| Crystal | System | Method | Remark | Solute binding energy relative to a substitutional site in bulk RuAl, negative if bound [eV] |
|---|---|---|---|---|
| silicon atom replacing aluminum at the Σ3 [1-10](112) symmetric tilt grain boundary in RuAl of CsCl type | Al-site substitution, d = 1.4 Å from the GB plane, GB area per solute 0.87 nm² | DFT-r2SCAN | not checked against measurements; the host has moments that may be an artifact | 0.14 |